formula & symmetry & case & method & result \\
\hline
In3Ga2Sb5 & C2 & - & DFT (PBEsol) & bulk modulus B$_0$ 46 GPa \\
ordered Zr$_{0.25}$Ti$_{0.75}$N & Pm$\bar{3}$m, cubic & neutral $\mathrm{V_{N}}$ defect (next to 6 Ti), vs. pure elements, 32 atoms/cell & PET-MAD-S 1.6 (machine-learned potential) & formation enthalpy 2.62 eV \\